[PBEsol+U+V (U and V by linear response)] CoKO₂ (space group I-42d), element: Co: largest moment of an atom by PBEsol+U+V = 2.72 μB
[PBEsol+U+V (U and V by linear response)] YCrB₂O₆ (space group R-3), element: Cr: largest moment of an atom by PBEsol+U+V = 2.52 μB